Calculated properties

We ran DFT-PBEsol on w-ZnO:Be with Be at 25% of cation sites ((0001) thin film under +3% biaxial strain, one quasirandom Zn36Be12O48 supercell, monodomain state) (remark: not checked against measurements) and found that its elastic stiffness constant C11 is 210 GPa, its elastic stiffness constant C12 is 101 GPa, its elastic stiffness constant C13 is 101 GPa, its elastic stiffness constant C33 is 196 GPa and its elastic stiffness constant C44 is 54 GPa.
When gas-phase elimination of an atomic iodine anion from CFClBrI⁻ to leave CFClBr is calculated with ωB97M-V//ωB97X-D3(BJ) (remark: not checked against measurements), the ΔE_diss(0 K) is 0.51 eV.
When cleavage on the (100) plane of RuAl [Pm-3m] (cut between atomic planes 1.49 Å apart, with Ru outermost on one side and Al on the other, reconstructed in a cell of 4.22 × 4.22 Å) is calculated with DFT-r2SCAN (remark: not checked against measurements; r2SCAN probably overstates the clean faces' magnetism), the Griffith work of fracture after relaxation (both fracture surfaces together, lowest-energy structure identified by r2SCAN) is 5.52 J m⁻².
When the gas-phase reaction HfCl4(thf) → HfCl4 + THF (thf: tetrahydrofuran) is calculated with a collision-limit estimate on PBE0-D3(BJ) (remark: not checked against measurements), the log₁₀ of the upper-bound high-pressure-limit rate coefficient in s⁻¹ at 200 °C is 8.9, the log₁₀ of the upper-bound high-pressure-limit rate coefficient in s⁻¹ at 300 °C is 10.5 and the log₁₀ of the upper-bound high-pressure-limit rate coefficient in s⁻¹ at 400 °C is 11.6.